Calculated properties

Crystal; Symmetry; System; Theory; Remark; Result; expt.
C4Si3Sn; P-43m, #215; (111) biaxial strain, ε∥ = +1%, ε⊥ = 0; DFT-PBEsol; -; mean electron effective mass 0.59 electron masses; -
A15 SnTa3; -; +1.2% equibiaxial strain in (001); DFT-r2SCAN; -; density of states within about 0.2 eV of the Fermi level 1.010 states/eV per atom; -
NbO5Ta; Pmc21, #26; -1.2% equibiaxial strain in (010); DFT-PBEsol; without LO-TO splitting; highest zone-center phonon frequency 998 cm⁻¹; -
Au2In; P63/mmc; -; DFT-r2SCAN; -; formation energy -0.1 eV per atom; -
InGa5N6; R3; -; DFT-PBEsol; -; mean electron effective mass 0.12 electron masses; -
CaCdSb2Zn; P3m1, #156; -1% equibiaxial strain in (0001); DFT-PBEsol; -; strain normal to the (0001) plane 0.794 %; -
AlMn6Sn; P-6m2, #187; -; PET-OMat-S (machine-learned potential); not the ground state; lowest optical phonon at the zone centre (negative if imaginary) 111.9 cm⁻¹; -
CdAgPO4; Cmcm; -1.5% biaxial strain in the (001) plane; DFT-PBE; -; volume 13 Å³ per atom; -
NaS3Ta; Cc, #9; 2 GPa; MACE-MPA-0 (machine-learned potential); -; volume 21 Å³ per atom; -
H4NF; P63mc; -; DFT-r2SCAN; -; "lowest optical phonon at the zone centre (negative if imaginary) 55.40 cm⁻¹; mean electronic relative permittivity 1.741; long-wavelength refractive index (mean over directions) 1.319; birefringence (extraordinary less ordinary index) 0.001"; refractive index = 1.315 (solid, at 589 nm, hexagonal)
Ca5Cl2Br8; P4/n; on the lattice of Sr5Cl2Br8; DFT-PBEsol; -; "elastic constant C33 36.17 GPa; elastic constant C44 7.42 GPa; Poisson's ratio (Hill average) 0.282; longitudinal speed of sound in a polycrystal 2.856 km/s; transverse speed of sound in a polycrystal 1.574 km/s; elastic Debye temperature 168.5 K"; -
SeSn; -; nanosheet, biaxial in-plane strain ε = -2%; DFT-PBEsol; -; hole mass (harmonic mean over directions) 0.096 m_e; -